Calculated properties

According to PET-MAD-S 1.6 (machine-learned potential), AlBNAs (R3m, #160) has a lowest optical phonon at the zone centre (negative if imaginary) of 170.6 cm⁻¹. At the SCAN level, TaMoS<sub>2</sub>Te<sub>2</sub> (P3m1, #156) shows a density of states within about 0.2 eV of the Fermi level of 0.549 states/eV per atom. At the MACE-MPA-0 (machine-learned potential) level, CePdSn (F-43m, #216) shows a formation energy of -0.82 eV per atom. At the r2SCAN level, GaAlO<sub>3</sub> (I4/mcm, #140) shows a formation energy of -2.21 eV per atom. At the PBE level, a sheet of Bi2As2SeS3Te2 (on the lattice of Bi2Sb2SeS3Te2) (remark: doubtful) shows an electron affinity of 5.09 eV. According to LDA, HfZrTi<sub>2</sub>O<sub>8</sub> (P422, #89) (remark: doubtful: it includes the strain energy of another functional's geometry) has a formation energy of -3.65 eV per atom. At the LDA level, MoSTe (P-3m1, #164) shows a volume of 20.7 Å³ per atom. According to LDA, Al4Se3S (P3m1) (remark: doubtful: it includes the strain energy of another functional's geometry) has a formation energy of -0.74 eV per atom.